DFT results

| Compound | Symmetry | Case | Method | Density of states within about 0.4 eV of the Fermi level [states/eV per atom] |
|---|---|---|---|---|
| monoclinic Hf₅C₂N₃ | C2/m, No. 12 | - | DFT (PBE) | 0.220 |
| nickeline (NiAs) | - | (11-20)-oriented surface, 5.4 Å film | DFT (PBEsol) | 0.643 |